DFT results

## Mo(NH2)F6_ads → MoF6_ads + NH2_ads on Mo2N(001) (β phase, Mo/N surface termination)
optB88-vdW//rev-vdW-DF2 results
remark: this method puts whole depositions too far uphill
reaction energy (each species adsorbed separately): -0.46 eV